With r2SCAN+rVV10, we obtain for Ba2SrS3 in P-3m1 a Sr–S nearest-neighbor distance of 3.06 angstrom and a Ba–S nearest-neighbor distance of 3.17 angstrom. With r²SCAN, we obtain for barium strontium tin oxide (BaSr<sub>2</sub>SnO<sub>5</sub>) in Immm a Sn–O nearest-neighbor distance of 2.02 angstrom, a Sr–O nearest-neighbor distance of 2.44 angstrom and a Ba–O nearest-neighbor distance of 2.99 angstrom.